formula  system  theory  remark  result
unsupported c-HfO2(111) film (P-43m, 5 cation layers)  2 × (O → 2 F) per face per cell, cell area 44 Å²  PBEsol on r2SCAN+rVV10 geometries  not checked against measurements; the film left that phase as it relaxed, and what it became depends on the search  surface excess energy per unit area, averaged over the top and bottom surfaces and referenced to the crystal and free HF and H2O at 0 K -0.375 J/m²; total energy referenced to the monoclinic (P21/c) bulk crystal and isolated HF and H2O at T = 0 K 51.7 meV per cation; absolute vacuum-level difference between the two surfaces 0.00 eV
unsupported 5-cation-layer (111) slab cleaved from ferroelectric o-ZrO2 (Pca21)  polar axis [001], NH occupying surface O sites at a coverage of 2 per 46 Å² on each face  r2SCAN+rVV10  not checked against measurements; includes the effect of the field from its faces' net charge  surface excess energy per unit area, averaged over the top and bottom surfaces and referenced to the crystal and free NH3 and H2O at 0 K 2.280 J/m²; total energy referenced to the monoclinic (P21/c) bulk crystal and isolated NH3 and H2O at T = 0 K 685.9 meV per cation; formation energy per NH replacing one O of the pristine slab, using NH3 and producing H2O (negative if favorable) 0.987 eV
unsupported 5-cation-layer (111) slab cleaved from ferroelectric o-Hf0.5Zr0.5O2 (Pca21)  polar axis c, Hf and Zr in alternate planes, with 1 × (O²⁻ added on the positive face and O²⁻ taken off on the negative face) per 45 Å² cell  one-shot HSE06 on r2SCAN+rVV10 orbitals and geometries  not checked against measurements; includes the effect of the field from its faces' net charge; it may have no barrier to the lower form; only metastable  surface excess energy per unit area relative to the parent crystal, averaged over both sides 1.558 J/m²; relative energy with the bulk monoclinic (P21/c) phase set to zero 507.5 meV per cation; (E − E_bare)/N for N charge pairs placed on the film's surfaces 1.489 eV